SiHCH3(a) → SiCH3(a) + H(a) on the Si-terminated (111) face of TiSi2, Strukturbericht C54
functional: harmonic transition-state theory on RPBE//rev-vdW-DF2
log10 of the forward rate constant in s⁻¹ at 200 °C: 7.6
log10 of the forward rate constant in s⁻¹ at 300 °C: 8.5
log10 of the forward rate constant in s⁻¹ at 400 °C: 9.2
300 °C reverse rate constant per site at unit coverages, log10(k/s⁻¹): 9.5

dissociation of adsorbed cyclo[CCHCH(O)CHCHCH] into cyclo[CCCH(O)CHCHCH]* and H* on Mo(110)
functional: harmonic transition-state theory on r2SCAN+rVV10//rev-vdW-DF2
remark: the same calculation in rev-vdW-DF2 missed its lab check on barriers
log10 of the forward rate constant in s⁻¹ at 200 °C: 2.5
log10 of the forward rate constant in s⁻¹ at 300 °C: 4.4
log10 of the forward rate constant in s⁻¹ at 400 °C: 5.7
300 °C reverse rate constant per site at unit coverages, log10(k/s⁻¹): 1.9

reaction cyclo[CH(SiH2)CHCHCHCH]* → (Cp)* + SiH2* on Si-terminated ZrSi2(021) (axes c < a < b)
functional: harmonic transition-state theory on r2SCAN+rVV10//rev-vdW-DF2
remark: the same calculation in rev-vdW-DF2 missed its lab check on barriers
log10 of the forward rate constant in s⁻¹ at 200 °C: 5.3
log10 of the forward rate constant in s⁻¹ at 300 °C: 6.8
log10 of the forward rate constant in s⁻¹ at 400 °C: 7.8
300 °C reverse rate constant per site at unit coverages, log10(k/s⁻¹): 3.8

fragmentation of surface-bound Ir(cyclo[C(CH₂)CHCHCHCH])(cod) into Ir(cod) and cyclo[C(CH₂)CHCHCHCH] adsorbates on iridium (211), cod: 1,5-cyclooctadiene
functional: harmonic transition-state theory on r2SCAN+rVV10//rev-vdW-DF2
remark: the same calculation in rev-vdW-DF2 missed its lab check on barriers
log10 of the forward rate constant in s⁻¹ at 200 °C: 9.0
log10 of the forward rate constant in s⁻¹ at 300 °C: 9.8
log10 of the forward rate constant in s⁻¹ at 400 °C: 10.3
300 °C reverse rate constant per site at unit coverages, log10(k/s⁻¹): -1.0

the reaction CH2N* → CH2* + N* on Si-terminated NiSi2(111)
functional: harmonic transition-state theory on rev-vdW-DF2
remark: this method missed its lab check on barriers
log10 of the forward rate constant in s⁻¹ at 200 °C: -4.9
log10 of the forward rate constant in s⁻¹ at 300 °C: -1.9
log10 of the forward rate constant in s⁻¹ at 400 °C: 0.3
300 °C reverse rate constant per site at unit coverages, log10(k/s⁻¹): 6.5

AlH₂Br_ads → AlHBr_ads + H_ads on aluminum-terminated Al₃Ti(110)
functional: harmonic transition-state theory on optB88-vdW//rev-vdW-DF2
remark: the same calculation in rev-vdW-DF2 missed its lab check on barriers
log10 of the forward rate constant in s⁻¹ at 200 °C: 9.4
log10 of the forward rate constant in s⁻¹ at 300 °C: 10.1
log10 of the forward rate constant in s⁻¹ at 400 °C: 10.6
300 °C reverse rate constant per site at unit coverages, log10(k/s⁻¹): 10.5
reactive sticking coefficient at 300 °C (log10): 0.0

decomposition of SiI₃OH* into SiI₂OH* and I* over the Mo/Si-terminated (110) facet of MoSi₂ in its tetragonal phase
functional: harmonic transition-state theory on rev-vdW-DF2
remark: this method missed its lab check on barriers; the barrier may be too low, as DFT didn't follow the whole path
log10 of the forward rate constant in s⁻¹ at 200 °C: 11.0
log10 of the forward rate constant in s⁻¹ at 300 °C: 11.2
log10 of the forward rate constant in s⁻¹ at 400 °C: 11.4
300 °C reverse rate constant per site at unit coverages, log10(k/s⁻¹): 3.6
reactive sticking coefficient at 300 °C (log10): 0.0

decomposition of adsorbed COOH to adsorbed CO and adsorbed OH on Ni/Si-terminated NiSi(111)
functional: harmonic transition-state theory on optB88-vdW//rev-vdW-DF2
remark: the same calculation in rev-vdW-DF2 missed its lab check on barriers
log10 of the forward rate constant in s⁻¹ at 200 °C: 8.0
log10 of the forward rate constant in s⁻¹ at 300 °C: 9.0
log10 of the forward rate constant in s⁻¹ at 400 °C: 9.7
300 °C reverse rate constant per site at unit coverages, log10(k/s⁻¹): 0.2

the reaction CH3C* → CH2C* + H* on Si-terminated Mo5Si3(110)
functional: harmonic transition-state theory on r2SCAN+rVV10//rev-vdW-DF2
remark: the same calculation in rev-vdW-DF2 missed its lab check on barriers
log10 of the forward rate constant in s⁻¹ at 200 °C: 7.9
log10 of the forward rate constant in s⁻¹ at 300 °C: 8.6
log10 of the forward rate constant in s⁻¹ at 400 °C: 9.2
300 °C reverse rate constant per site at unit coverages, log10(k/s⁻¹): 8.3

Cl loss from adsorbed MoO₂(NH)Cl to give MoO₂(NH)* and Cl* on β-Mo₂N(001) with Mo/N termination
functional: harmonic transition-state theory on r2SCAN+rVV10//rev-vdW-DF2
remark: the same calculation in rev-vdW-DF2 missed its lab check on barriers; the program warned about an electronic state
log10 of the forward rate constant in s⁻¹ at 200 °C: 10.8
log10 of the forward rate constant in s⁻¹ at 300 °C: 11.2
log10 of the forward rate constant in s⁻¹ at 400 °C: 11.4
300 °C reverse rate constant per site at unit coverages, log10(k/s⁻¹): 11.9

N(CH₃)₂ transfer from adsorbed AlH₂(N(CH₃)₂) to the Al-terminated RuAl(100) surface (leaving adsorbed AlH₂)
functional: harmonic transition-state theory on RPBE//rev-vdW-DF2
log10 of the forward rate constant in s⁻¹ at 200 °C: 2.2
log10 of the forward rate constant in s⁻¹ at 300 °C: 4.1
log10 of the forward rate constant in s⁻¹ at 400 °C: 5.4
300 °C reverse rate constant per site at unit coverages, log10(k/s⁻¹): 8.6
reactive sticking coefficient at 300 °C (log10): 0.0

elementary step CH₂CCH₂* + * → CH₂CCH* + H* on Cu(111)
functional: harmonic transition-state theory on optB88-vdW//rev-vdW-DF2
remark: the same calculation in rev-vdW-DF2 missed its lab check on barriers
log10 of the forward rate constant in s⁻¹ at 200 °C: 2.2
log10 of the forward rate constant in s⁻¹ at 300 °C: 4.2
log10 of the forward rate constant in s⁻¹ at 400 °C: 5.6
300 °C reverse rate constant per site at unit coverages, log10(k/s⁻¹): 4.9
reactive sticking coefficient at 300 °C (log10): -8.0

Ta(C₂H₅)(CH₃)₃Cl* + H* → Ta(CH₃)₃Cl* + C₂H₆* on Al-terminated Al₃Ta(110)
functional: harmonic transition-state theory on optB88-vdW//rev-vdW-DF2
remark: the same calculation in rev-vdW-DF2 missed its lab check on barriers; a lower minimum lies just before the saddle; only an estimate, as no saddle converged
log10 of the forward reaction rate per site in s⁻¹ at unit coverages and 200 °C: 7.4
log10 of the forward reaction rate per site in s⁻¹ at unit coverages and 300 °C: 8.5
log10 of the forward reaction rate per site in s⁻¹ at unit coverages and 400 °C: 9.3

reaction Ru(acac)(CO)* → Ru(acac)* + CO* on Ru/Si-terminated CsCl-type RuSi(110), acac: acetylacetonate
functional: harmonic transition-state theory on r2SCAN+rVV10//rev-vdW-DF2
remark: the same calculation in rev-vdW-DF2 missed its lab check on barriers
log10 of the forward rate constant in s⁻¹ at 200 °C: 2.8
log10 of the forward rate constant in s⁻¹ at 300 °C: 4.7
log10 of the forward rate constant in s⁻¹ at 400 °C: 6.1
300 °C reverse rate constant per site at unit coverages, log10(k/s⁻¹): 8.4

CH₃NCH(ads) → CH₂NCH(ads) + H(ads) on Si-terminated IrSi(011) (axes b < a < c)
functional: harmonic transition-state theory on optB88-vdW//rev-vdW-DF2
remark: the same calculation in rev-vdW-DF2 missed its lab check on barriers
log10 of the forward rate constant in s⁻¹ at 200 °C: 0.1
log10 of the forward rate constant in s⁻¹ at 300 °C: 2.2
log10 of the forward rate constant in s⁻¹ at 400 °C: 3.7
300 °C reverse rate constant per site at unit coverages, log10(k/s⁻¹): 7.9

Cl loss from adsorbed cyclo[C(CH₃)(SiCl₂)CHCHCHCH] to give adsorbed cyclo[C(CH₃)(SiCl)CHCHCHCH] and adsorbed Cl on Sc/Si-terminated ScSi(010) (axes ordered c < a < b)
functional: harmonic transition-state theory on RPBE//rev-vdW-DF2
log10 of the forward rate constant in s⁻¹ at 200 °C: 9.5
log10 of the forward rate constant in s⁻¹ at 300 °C: 10.1
log10 of the forward rate constant in s⁻¹ at 400 °C: 10.5